DFT results

[r2SCAN+rVV10] wurtzite GaN with 33.3% Sc on the cation sublattice, (0001) film, 0% biaxial strain, Ga₃₂Sc₁₆N₄₈ SQS cell, homogeneous polarization switching via the h-BN-like structure: transition-state volume per cation = 22.76 Å3, c/a ratio at the transition state = 1.464, computed bandgap (at the transition state) = 2.48 eV
[r2SCAN+rVV10] Be-doped polar orthorhombic HfO₂ (Pca2₁) with Be on 3.12% of cation sites and charge-compensating vacancies on 1.56% of O sites, fully relaxed, one Hf₃₁BeO₆₃ SQS, uniform switching through the tetragonal P4_2/nmc structure (remark: the tetragonal structure is distorted): transition-state volume per cation = 33.30 Å3, computed bandgap (at the transition state) = 4.82 eV
[r2SCAN+rVV10] Gd-doped polar orthorhombic HfO₂ (Pca2₁) with Gd on 6.25% of cation sites and charge-compensating vacancies on 1.56% of O sites, (111) film, -2% biaxial strain, one Hf₃₀Gd₂O₆₃ SQS: cell volume per cation = 32.84 Å3, avg. polar displacement of anions vs. ideal fluorite lattice sites = 0.283 Å, σ_∥ (mean in-plane stress, tensile positive) = -8.2 GPa
[r2SCAN+rVV10] vacancy-compensated Nd-doped ZrO₂ in the antipolar Pbca structure, 18.8% Nd on cation sites, 4.69% V_O on O sites, no applied stress, one SQS realization with cell contents Zr₂₆Nd₆O₆₁: cell volume per cation = 35.25 Å3
[r2SCAN+rVV10] Mg-doped polar orthorhombic ZrO₂ (Pca2₁) with Mg on 3.12% of cation sites and charge-compensating vacancies on 1.56% of O sites, Zr₃₁MgO₆₃ SQS (one configuration), (111) film strained biaxially by 0%, collective polarization reversal, anions crossing the cation planes, Pbcm-mediated: transition-state volume per cation = 33.38 Å3, computed bandgap (at the transition state) = 3.83 eV
[r2SCAN+rVV10] polar o-Hf₀.₅Zr₀.₅O₂ with 6.25% of the cations replaced by Ce, (111)-oriented film at 0% epitaxial strain, biaxial, one Hf₁₅Zr₁₅Ce₂O₆₄ special quasirandom structure, uniform switching in which polar layers become spacers and vice versa: transition-state volume per cation = 33.98 Å3, computed bandgap (at the transition state) = 2.63 eV
[r2SCAN+rVV10] Gd-doped polar orthorhombic Hf₀.₅Zr₀.₅O₂ (Pca2₁) with Gd on 6.25% of cation sites and charge-compensating vacancies on 1.56% of O sites, Hf₁₅Zr₁₅Gd₂O₆₃ SQS (one configuration), (111) film strained biaxially by +1%, collective polarization reversal, anions crossing the cation planes, Pbcm-mediated (remark: 4f levels left out): transition-state volume per cation = 33.81 Å3, computed bandgap (at the transition state) = 3.93 eV
[r2SCAN+rVV10] polar orthorhombic (Pca21) ZrO2 with Gd on 6.25% of the cation sites and Nb on 6.25% of the cation sites, stress-free, one quasi-random Zr28Gd2Nb2O64 cell: cell volume per cation = 34.15 Å3, avg. polar displacement of anions vs. ideal fluorite lattice sites = 0.286 Å